{"compound": "thermal ALD of Cu on Cu(111) from Cu(hfac)2, then HCHO", "system": "doses: 10 Pa for 2 s then 100 Pa for 10 s, with 5 s purges, hfac: hexafluoroacetylacetonate", "method": "a mean-field microkinetic model on optB88-vdW//rev-vdW-DF2 (worse than guessing on published processes)", "remark": "this model missed its lab check; the precursor already loosens a ligand as it lands; the model has no sink for the precursor's carbon, so any that stays limits growth; no growth of Cu; that may be false, as this functional puts deposition too far uphill", "net Cu growth per cycle at 100 °C [atoms/nm²]": 0.00}